With HISS, we obtain for Hf$_{2}$Ta$_{2}$GaSi (C2, No. 5) (remark: doubtful: it includes the strain energy of another functional's geometry) a mixing energy relative to HfTaGa and HfTaSi in the Ima2 structure of -2.309 meV per atom. Calculations on Yb3LuO4Cl4 (Pm) with r2SCAN+D3(BJ) yield an average electron effective mass of 1.28 m_e.